* ZrTi4Mn (C2/m, No. 12): r2SCAN smallest interatomic separation 2.416 Å
* V4FeGe3 (I4/mcm, No. 140): r2SCAN net magnetization 0.4 μB/atom
* CaCo2B2N(100) slab (I4/mmm, No. 139), 5.1 Å slab: r2SCAN average nearest-neighbor distance ⟨d_NN⟩ 1.791 Å, slab thickness between the outermost nuclei 3.638 Å, smallest interatomic separation 1.370 Å
* V2W3CN4 (P3m1, No. 156): HSE06 density of states N(E) averaged over approximately E_F ± 0.4 eV 0.324 states/eV per atom
* Mn2ZrWO8(100) slab (Cmmm, No. 65), 9.7 Å slab: HISS (remark: not the ground state) net magnetization 0.7 μB/atom
* RhIn2S4 (Imma, No. 74), neutral In_i, periodic cell with 28 atoms: MS-B86bl density of states N(E) averaged over approximately E_F ± 0.4 eV 0.165 states/eV per atom
* CaV2O5 (P21/m, No. 11), H_O (next to 3 V), 1 out of 20: HSE06 calculated largest energy gap near the Fermi level 1.282 eV, calculated HOMO-LUMO gap 1.061 eV, total spin moment per cell 1 μ_B, largest single-site spin moment (m_max) 1.114 μ_B
* K2CdO2(010) slab (Pbcn, No. 60), 12.3 Å slab: r2SCAN+D3(BJ)-ATM IP 3.6 eV
* RbSb (P212121, No. 19), Sn_Sb (7-fold site), 1 out of 16: LDA (remark: doubtful: the moment doesn't fit the electron count, so bands are partly filled on this k-mesh) total spin moment per cell 0.529 μ_B, largest single-site spin moment (m_max) 0.298 μ_B
* LaSbO4 (lanthanum orthoantimonate) (I41/a, No. 88), (001) surface, 5.8 Å slab: r2SCAN electron affinity 3.8 eV
* SrNbO3(11-20) slab (R-3c, No. 167), 8.5 Å slab: r2SCAN electron work function 2.7 eV
* Pt2CuGa (I4/mmm), (100) surface, 7.9 Å film: r2SCAN average nearest-neighbor distance ⟨d_NN⟩ 2.599 Å, slab thickness between the outermost nuclei 6.226 Å, smallest interatomic separation 2.570 Å